First-principles data

bixbyite indium oxide, Si–Si defect pair (Si(In)–Si(In)), charge +2, on the In site with 6 O at 2.13 to 2.23 Å, atom: O with 1 Si at 1.69 Å and 2 In at 2.35 to 2.48 Å, 1.7 Å from the defect by HSE06 ΔSCF on r²SCAN geometries (remark: such values missed their lab check) => O 1s core-electron binding energy shift (ΔCEBE) relative to the pristine lattice 1.13 eV